Calculated properties

Rh5Hf4Sc(101) [P4/mmm, #123], 9.5-Å-thick slab by GGA-PBEsol -> DOS within ~0.2 eV of E_F 0.875 states/eV per atom
Mn3Fe2Co2 [R-3m] by vdW-DF3-opt1 -> DOS within ~0.2 eV of E_F 1.563 states/eV per atom